rutile SnO<sub>2</sub>(110), hydroxylated with 4.7 terminal OH/nm² and 4.7 bridging OH/nm², reaction OH* + MeSO3H → O3SMe* + H2O (surface group's replacement), 1.29 nm² cell by transition-state theory on HSE06-D3(BJ)//r²SCAN+rVV10 (remark: not checked against measurements; sensitive to the slab's thickness) => log10 of the reaction rate per free site in s⁻¹ from the gas at 1 Torr and 200 °C 3.8, log10 of the reaction rate per free site in s⁻¹ from the gas at 1 Torr and 300 °C 3.1, log10 of the reaction rate per free site in s⁻¹ from the gas at 1 Torr and 400 °C 2.6, decadic logarithm of the kinetic constant in 1/s for an intermediate crossing the barrier at 100 °C 3.2, decadic logarithm of the kinetic constant in 1/s for an intermediate crossing the barrier at 200 °C 5.2, decadic logarithm of the kinetic constant in 1/s for an intermediate crossing the barrier at 300 °C 6.5
Si(110), with one H on each top Si atom, etch step (*Si)(*SiH)2Si(OH) + HF(g) → (*Si)(*SiH)SiF(OH) + *SiH2 (HF breaking the Si-Si chain bond), 1.25 nm² cell by transition-state theory on r²SCAN+rVV10 (remark: this method missed its lab check on barriers) => log10 of the reaction rate per free site in s⁻¹ from the gas phase at 1 Torr and 25 °C -19.7, log10 of the reaction rate per free site in s⁻¹ from the gas phase at 1 Torr and 250 °C -10.1, log10 of the reaction rate per free site in s⁻¹ from the gas phase at 1 Torr and 600 °C -4.9, log₁₀[k(25 °C)/s⁻¹] for reaction from the adsorbed complex -17.2, log₁₀[k(250 °C)/s⁻¹] for reaction from the adsorbed complex -4.7, log₁₀[k(600 °C)/s⁻¹] for reaction from the adsorbed complex 1.9
Cl-covered Si(001)-2×1, with one Ge atom just under the site, reaction SiH4(g) + Cl* → H* + SiH3Cl(g) (exchange with a surface group; the two bonds swap partners) at a surface Si atom, 2.36 nm² cell by transition-state theory on HSE06-D3(BJ)//r²SCAN+rVV10 (remark: not checked against measurements) => log10 of the reaction rate per free site in s⁻¹ from the gas at 1 Torr and 400 °C -7.9, log10 of the reaction rate per free site in s⁻¹ from the gas at 1 Torr and 600 °C -5.3, log10 of the reaction rate per free site in s⁻¹ from the gas at 1 Torr and 800 °C -3.7, log10 of the reaction rate per free site in s⁻¹ from the gas at 1 Torr and 1000 °C -2.5
β-Si<sub>3</sub>N<sub>4</sub>(0001) slab capped with 6.0 OH/nm² and 6.0 NH/nm², etch step (*N)2(*NH)Si(OH) + HF(g) → (*N)(*NH)SiF(OH) + *NH (HF breaking the Si-N back bond (to *N), with a neighbouring group of the surface as the proton's relay), 1.50 nm² cell by transition-state theory on HSE06-D3(BJ)//r²SCAN+rVV10 (remark: r2SCAN+rVV10 missed its lab check on barriers; the surface is metastable, as it has a lower form) => log10 of the reaction rate per free site in s⁻¹ from the gas phase at 1 Torr and 25 °C -15.8, log10 of the reaction rate per free site in s⁻¹ from the gas phase at 1 Torr and 250 °C -8.0, log10 of the reaction rate per free site in s⁻¹ from the gas phase at 1 Torr and 600 °C -3.8, log₁₀[k(25 °C)/s⁻¹] for reaction from the adsorbed complex -13.9, log₁₀[k(250 °C)/s⁻¹] for reaction from the adsorbed complex -2.6, log₁₀[k(600 °C)/s⁻¹] for reaction from the adsorbed complex 3.4
clean Si(001)-2x1, one Sb in the nearest non-bonded like site of the top layer, reaction PH3(g) → PH2* + H* (dissociative adsorption) at the two atoms of one dimer (bare Si and bare Si), 2.36 nm² cell by transition-state theory on RPBE//r²SCAN+rVV10 (remark: r2SCAN+rVV10 missed its lab check on barriers) => log10 of the reaction rate per free site in s⁻¹ from the gas at 1 Torr and 600 °C 2.1, log10 of the reaction rate per free site in s⁻¹ from the gas at 1 Torr and 800 °C 2.2, log10 of the reaction rate per free site in s⁻¹ from the gas at 1 Torr and 1000 °C 2.3
hydroxylated α-cristobalite SiO<sub>2</sub>(101) with 4.9 single silanols per nm², etch step (*CH2)2(*O)SiF + H(g) → (*CH2)(*O)SiHF + *CH2• (H• breaking the Si-C back bond, from the Si side; CH2 in place of two of the site's O neighbours), 1.63 nm² cell by transition-state theory on rev-vdW-DF2//r²SCAN+rVV10 (remark: r2SCAN+rVV10 missed its lab check on barriers; semilocal DFT tends to lower or remove radicals' barriers) => log10 of the reaction rate per free site (s⁻¹) from the gas at 1 Torr and 25 °C -4.9, log10 of the reaction rate per free site (s⁻¹) from the gas at 1 Torr and 250 °C -0.8, log10 of the reaction rate per free site (s⁻¹) from the gas at 1 Torr and 600 °C 1.3
bare wurtzite ZnO(10-10), etch step CH3Cl(g) → CH3 (on 1 O) + Cl (on 2 Zn) (CH3Cl breaking its C-Cl bond), 1.34 nm² cell by transition-state theory on RPBE//r²SCAN+rVV10 (remark: not checked against measurements) => log10 of the reaction rate per free site in s⁻¹ from the gas phase at 1 Torr and 25 °C -18.5, log10 of the reaction rate per free site in s⁻¹ from the gas phase at 1 Torr and 250 °C -9.6, log10 of the reaction rate per free site in s⁻¹ from the gas phase at 1 Torr and 600 °C -4.7, log₁₀[k(25 °C)/s⁻¹] for reaction from the adsorbed complex -9.4
otherwise H-covered Ge(001)-2×1, reaction PH3(g) → PH2* + H* (dissociative adsorption) at the two atoms of one dimer (bare Ge and bare Ge), 2.56 nm² cell by transition-state theory on HSE06-D3(BJ)//r²SCAN+rVV10 with a ωB97M-V cluster correction (remark: r2SCAN+rVV10 missed its lab check on barriers) => log10 of the reaction rate per free site in s⁻¹ from the gas at 1 Torr and 300 °C 0.8, log10 of the reaction rate per free site in s⁻¹ from the gas at 1 Torr and 400 °C 1.0, log10 of the reaction rate per free site in s⁻¹ from the gas at 1 Torr and 500 °C 1.2, lg(k/s⁻¹), adsorbed state → TS, at 300 °C 3.1, lg(k/s⁻¹), adsorbed state → TS, at 400 °C 4.4, lg(k/s⁻¹), adsorbed state → TS, at 500 °C 5.4